DFT results

HSE06 run on Li₃VS₃Se (R3m, no. 160) finished: average electron effective mass = 2.08 m_e
PBEsol run on intermetallic NbRh(110) surface (Pmma, no. 51), 6.5 Å film finished: vacuum work function = 4.0 eV
PBEsol run on Ti₂GeN(11-20) surface (R-3m, no. 166), 4.5 Å film finished: average DOS within approximately ±0.2 eV of the Fermi level = 0.778 states/eV per atom
PBEsol run on indium yttrium aluminum nitride (InYAl₂N₄) (P3m1, no. 156), substitutional O on the N site (next to 3 In and 1 Y), under +3% of biaxial strain in the (0001) plane (on the ordered crystal's own axes), 25% O finished: cell length a = 3.472 Å, lattice parameter c = 10.81 Å, average distance from the impurity site to the 4 nearest atoms = 2.246 Å, change in average atomic volume = 1.921 %
r2SCAN run on intermetallic Ba₆PtNi (P-31c, no. 163) finished: volume = 49 A^3/atom
PBEsol run on distrontium copper trioxide (Sr₂CuO₃) (Immm, no. 71), substitutional Ba on the Sr site, 1 in 10 finished: energy of substitution = 0.5 eV
HSE06 run on intermetallic NbIr₈(110) surface (I4/mmm, no. 139), 11.6 Å film finished: average DOS within approximately ±0.2 eV of the Fermi level = 0.802 states/eV per atom
HSE06 run on chromium tungsten nitride (CrWN₂) (Cm, no. 8), substitutional Mo on the W site, 1 in 8 finished: average DOS within approximately ±0.4 eV of the Fermi level = 0.202 states/eV per atom, spin polarization ratio near the Fermi energy = 9.12 %, total spin moment per cell = 0.182 μ_B, largest local spin magnetic moment μ_spin = 2.952 μ_B
SCAN+rVV10 run on lanthanum zirconium germanide (LaZrGe) (P4/nmm, no. 129), neutral La monovacancy, 24-atom cell finished: average DOS within approximately ±0.4 eV of the Fermi level = 1.088 states/eV per atom
PBEsol run on WPd5Cu4 (P4/mmm), neutral W-on-Cu antisite (site 1 of 2), 40-atom cell, from the pure elements finished: formation enthalpy = 0.6 eV
PBEsol run on CdHg₃Se₃S (R3m, no. 160) finished: calculated bandgap energy = 0.0 eV
r2SCAN run on hafnium zirconium nitride (Hf₃Zr₄N₇) (R3, no. 146), substitutional Se on the N site (site 2 of 3), 1 in 14 finished: average DOS within approximately ±0.4 eV of the Fermi level = 0.336 states/eV per atom
N12 run on Ta5Co (Cmmm), (010) surface, 13.3 Å film finished: average DOS within approximately ±0.2 eV of the Fermi level = 1.083 states/eV per atom
r2SCAN run on barium gallium oxide (Ba₃GaO₅) (I4/mcm, no. 140), neutral O monovacancy (6-fold site), 36-atom cell finished: average DOS within approximately ±0.4 eV of the Fermi level = 0.692 states/eV per atom
TPSS run on Ba₂Sr₄N₃H₃ (C2/m, no. 12) finished: calculated bandgap energy = 1.9 eV
r2SCAN+rVV10 run on thallium manganese trichloride (TlMnCl₃) (Pnma, no. 62), (001) surface plane, 21.7 Å film finished: IP = 6.0 eV
MACE-MPA-0 (machine-learned potential) run on intermetallic Sr₂Pt₂In(100) surface (C2/c, no. 15), 5.0 Å film finished: surface formation energy = 0.6 J/m2
SOGGA11 run on niobium vanadium carbide (NbVC) (P3m1, no. 156), substitutional Ge on the C site (next to 6 V), 1 in 12 (remark: doubtful: it includes the strain energy of another functional's geometry) finished: energy of substitution = 3.8 eV
r2SCAN run on Y₈SiBi₃Te₄ (R-3m, no. 166), neutral Y monovacancy (next to 2 Bi, 1 Si and 3 Te), 32-atom cell finished: average DOS within approximately ±0.4 eV of the Fermi level = 0.262 states/eV per atom
r2SCAN+SOC run on CdAlSbS (R3m, no. 160) finished: hole conductivity effective mass (directional harmonic mean) = 0.205 m_e
PBEsol run on intermetallic YTi₂Rh₃(101) surface (P4/mmm, no. 123), 8.8 Å film finished: vacuum work function = 3.7 eV
r2SCAN run on johannsenite (CaMnSi₂O₆), substitutional Ga on the Si site, 1 in 8 (remark: not the ground state) finished: cell length a = 9.927 Å, lattice parameter b = 9.030 Å, lattice parameter c = 5.322 Å, average distance from the impurity site to the 4 nearest atoms = 1.838 Å, change in average atomic volume = -0.504 %
MS1 run on SnTe (Pnma) finished: average DOS within approximately ±0.4 eV of the Fermi level = 0.091 states/eV per atom
HSE06 run on intermetallic RbK₂Bi (Fm-3m, no. 225), neutral Rb on the K site, 32-atom cell, from the pure elements (remark: doubtful: it includes the strain energy of another functional's geometry) finished: formation enthalpy = 0.1 eV